- Bi₂Ba₂O₂S₃ (space group #12): r²SCAN+rVV10 shifted to the HSE06 gap calculated offset of the absorption onset above the band gap 0.15 eV, direct absorption edge (α = 10 μm⁻¹) 3.13 eV, direct contribution to the absorption coefficient at 589 nm 0.00 per μm, η_max of an ideal 0.5 μm thick solar cell (direct transitions only) 13.5 %
- BaMnO₄B (space group #62): r²SCAN+U E_VBM − E_VBM(opposite spin) 1.11 eV, fully spin-polarised energy range at the bottom of the conduction band 1.29 eV
- Co₂Hf₃Sc₂ (space group #12): r²SCAN K0 99 GPa
- Mg17Ga12 (space group I-43m): r²SCAN mean atoms-in-molecules (AIM) charge on Mg 1.36 e, mean atoms-in-molecules (AIM) charge on Ga -1.92 e
- PaZnCl₆ (space group #12): HSE calculated Eg 3.01 eV
- MnW₃B₄ (space group #25): r²SCAN resistivity–mean free path product along the worst axis 16.0 ×10⁻¹⁶ Ω m², transport spin polarisation -21 %
- Sn₂InRh (space group #63): r²SCAN calculated Eg 0.00 eV
- YPS (space group #62): r²SCAN Y 4d partial density of states at the Fermi level per eV per Y atom 0.008, P 3p partial density of states at the Fermi level per eV per P atom 0.015, S 3p partial density of states at the Fermi level per eV per S atom 0.010
- CoTi₂O₁₀P₂ (space group #14): r²SCAN+U per-atom electron population of the occupied O(2p) states 5.0, occupied O 2p band centre relative to the VBM -3.37 eV
- Ti₃ZnLa₂O₁₀ (space group #119): r²SCAN average QTAIM atomic volume of La 17.1 Å³, average QTAIM atomic volume of Zn 11.4 Å³, average QTAIM atomic volume of Ti 6.8 Å³, average QTAIM atomic volume of O 13.1 Å³
- Ca2Pd4Ge3 (space group Cmce): r²SCAN resistivity–mean free path product along the worst axis 17.6 ×10⁻¹⁶ Ω m²
- NiMgO₂ (space group #123): r²SCAN+U shifted to the HSE06 gap ordinary index no at 589 nm (E ⊥ c) 2.00, refractive index along the c axis at 589 nm 2.01
- Na₄BeN₆H₁₂ (space group #43): r²SCAN mean atoms-in-molecules (AIM) charge on Na 0.86 e, mean atoms-in-molecules (AIM) charge on Be 1.72 e, mean atoms-in-molecules (AIM) charge on N -1.46 e, mean atoms-in-molecules (AIM) charge on H 0.30 e
- AlZn₁₁Y (space group #12): r²SCAN per-atom electron population of the occupied Y(4d) states 3.1, barycentre of the filled part of the Y 4d band referenced to the Fermi energy -2.32 eV, per-atom electron population of the occupied Zn(3d) states 10, barycentre of the filled part of the Zn 3d band referenced to the Fermi energy -7.97 eV, per-atom electron population of the occupied Al(3p) states 3.5, barycentre of the filled part of the Al 3p band referenced to the Fermi energy -4.27 eV
- ScY₂CaSe₄ (space group #10): r²SCAN mean atoms-in-molecules (AIM) charge on Ca 1.41 e, mean atoms-in-molecules (AIM) charge on Y 1.72 e, mean atoms-in-molecules (AIM) charge on Sc 1.58 e, mean atoms-in-molecules (AIM) charge on Se -1.61 e
- GaMnLa₂O₆ (space group #14): r²SCAN+U electron effective mass along [010] 1.5 m_0, electron mass 10° off the ab-plane normal 1.6 m_0, electron effective mass in a direction tilted 10 degrees from the a axis 2.5 m_0
- VGaZnO₄ (space group #12): r²SCAN+U electron effective mass along [010] 2.1 m_0, electron effective mass at 7° from the c axis 3.8 m_0, CB effective mass me* at 7° from the a* direction 28 m_0
- AgMg₁₁Y (space group #12): r²SCAN mean atoms-in-molecules (AIM) charge on Y 1.36 e, mean atoms-in-molecules (AIM) charge on Mg 0.76 e, mean atoms-in-molecules (AIM) charge on Ag -5.28 e
- Bi₃Y₈SbTe₄ (space group #166): r²SCAN+rVV10 Sb NQCC (absolute value) 21.4 MHz, highest Sb NQR frequency 6.43 MHz
- C₁₈H₂₄O₂ (space group #2): r²SCAN+rVV10 shifted to the HSE06 gap static refractive index n(0) 1.76, high-frequency dielectric constant 3.11, refractive index n (λ = 589 nm) 1.82, static electronic birefringence 0.330, birefringence Δn at 589 nm 0.398, Abbe number Vd 16
- CsAgPuS3 (space group Cmcm): r²SCAN+rVV10 E_hull 0.0 meV atom⁻¹, cohesive energy (E_coh) 4.26 eV atom⁻¹, density 5.95 g/cc, DFT+SOC formation energy -1.449 eV atom⁻¹
- C₁₃H₈Br₃NO (space group #2): r²SCAN+rVV10 shifted to the HSE06 gap static refractive index n(0) 1.98, high-frequency dielectric constant 3.93, refractive index n (λ = 589 nm) 2.14, static electronic birefringence 0.722, birefringence Δn at 589 nm 0.984, direct absorption edge (α = 1 μm⁻¹) 2.96 eV
- Mo₂VC₂ (space group #166): r²SCAN (remark: metallic, and in good metals electrons carry most of the heat) electronic part of the thermal conductivity at 300 K derived from the electrical resistivity via the W–F law 25 W/m·K, bulk-to-shear modulus ratio 2.31, speed of sound (longitudinal) 7.58 km/s, transverse wave speed cT 3.97 km/s, average sound velocity 4.44 km/s, θD 594 K, minimum lattice thermal conductivity κ_min 1.7 W/m·K
- Am₂AtBr₃ (space group #186): r²SCAN+rVV10 occupied Br 4p band centre relative to the VBM -4.86 eV
- BaSeHF (space group #38): r²SCAN electron effective mass along [010] 0.37 m_0, me* along c 0.38 m_0, electron effective mass me* along the a direction 0.91 m_0
- ZrYAs (space group #129): r²SCAN net magnetization 0.098 T, spin polarization of the density of states at the Fermi level -22 %
- KNbP₂O₈ (space group #15): r²SCAN CB effective mass me* at 15° from the a* direction 1.9 m_0, electron effective mass along [010] 2.0 m_0, electron effective mass at 15° from the c axis 5.1 m_0
- Ag₇Ca₃Ge₄ (space group #12): r²SCAN D(EF) 0.33 per eV per atom
- AlPtNiMn (space group #119): r²SCAN elastic stiffness C11 245 GPa, elastic stiffness C12 100 GPa, elastic stiffness C13 170 GPa, elastic stiffness C33 232 GPa, elastic stiffness C44 109 GPa, elastic stiffness C66 88.5 GPa
- Y₅P₄O (space group #79): r²SCAN average QTAIM atomic volume of Y 15.1 Å³, average QTAIM atomic volume of P 30.1 Å³, average QTAIM atomic volume of O 18.1 Å³
- PuLi₅O₆ (space group #12): r²SCAN net magnetization 0.08 μB per atom
- In₄ZnCa (space group #63): r²SCAN volume 24.5 Å^3/atom